{"compound": "CsLaNF", "space_group": "R3m", "system": "(11-20) surface, 5.8 Å film", "method": "RPBE", "surface energy [J/m²]": 0.44}
{"compound": "Hf4Se3STe4", "system": "2D sheet", "method": "HSE06 hybrid DFT", "remark": "doubtful: the step to a band edge, which was taken from another method's bands, may not hold here", "electron affinity [eV]": 4.67}
{"compound": "β′-AuZn(110) surface", "system": "film thickness 9.0 Å", "method": "MACE-MPA-0 (machine-learned potential)", "surface energy [J/m²]": 0.63}
{"compound": "NaAlSi", "space_group": "P4/nmm", "method": "DFT (PBE)", "density of states within about 0.4 eV of the Fermi level [states/eV per atom]": 0.147}
{"compound": "HfTi2N3", "space_group": "P-3m1", "method": "MS2", "density of states within about 0.4 eV of the Fermi level [states/eV per atom]": 0.360}
{"compound": "ordered Sn0.25Ge0.125Si0.625", "space_group": "R3m", "system": "V_Sn^0 (site 1 of 2), 32-atom supercell", "method": "DFT (PBEsol)", "density of states within about 0.4 eV of the Fermi level [states/eV per atom]": 0.148}
{"compound": "W2B", "space_group": "I4/mcm", "system": "under -2% of biaxial strain in the (001) plane", "method": "WC", "density of states within about 0.4 eV of the Fermi level [states/eV per atom]": 0.544}
{"compound": "zinc iron oxide", "space_group": "I4_1/amd", "system": "V_O^0, 28-atom supercell", "method": "DFT (PBE)", "remark": "doubtful: the moment doesn't fit the electron count, so bands are partly filled on this k-mesh", "net spin moment of the cell [μB]": 0.675, "largest spin moment on one atom [μB]": 3.824}
{"compound": "Ag2GaAlO4", "space_group": "P-3m1", "method": "SevenNet-l3i5 (machine-learned potential)", "shear modulus (Hill average) [GPa]": 48.34, "Young's modulus (Hill average) [GPa]": 130.6, "elastic constant C11 [GPa]": 237.0, "elastic constant C12 [GPa]": 81.67, "elastic constant C13 [GPa]": 74.01, "elastic constant C33 [GPa]": 407.3}
{"compound": "Mg3Ru2", "space_group": "P4132", "system": "(001) surface, 5.2 Å film", "method": "DFT-LDA", "work function [eV]": 3.58}
{"compound": "ordered SnS1.5Se0.5", "space_group": "C2/m", "system": "2D sheet, 1 layer thick", "method": "PBEsol+D3(BJ)", "remark": "doubtful", "electron affinity [eV]": 5.37}
{"compound": "ZrNb3(010) surface", "space_group": "Cmmm", "system": "film thickness 9.6 Å", "method": "DFT (PBEsol)", "mean distance to the nearest neighbour [Å]": 2.809, "distance between the film's outermost nuclei [Å]": 7.527, "shortest distance between two atoms [Å]": 2.754}
{"compound": "epsilon-Au3In", "method": "DFT (PBE)", "formation energy [eV per atom]": -0.14}
{"compound": "Mg2Cd2STe3", "space_group": "Pmm2", "system": "In_Cd (next to 4 Te), sublattice concentration 1/8", "method": "r²SCAN+D3(BJ)", "remark": "doubtful: it includes the strain energy of another functional's geometry", "substitution energy [eV]": 1.06}
{"compound": "TiNbCN(11-20) surface", "space_group": "R3m", "system": "film thickness 7.7 Å", "method": "DFT (PBE)", "work function [eV]": 3.56}
{"compound": "wolframite-type ScTaO4", "space_group": "P2/c", "system": "(010) surface, 11.4 Å film", "method": "DFT (PBE)", "ionization energy [eV]": 7.01}